monoclinic NaAlO<sub>2</sub> (sodium aluminum dioxide) in Cm, (150)-oriented surface by DFT (r2SCAN) (remark: may be polar) → surface formation energy 1.38 J m⁻²